Calculated properties

crystal & space group & theory & highest spin magnetic moment among all atomic sites [Bohr magnetons] \\
\hline
MnPbMg$_{2}$O$_{6}$ & R3 & HLE16 & 3.459 \\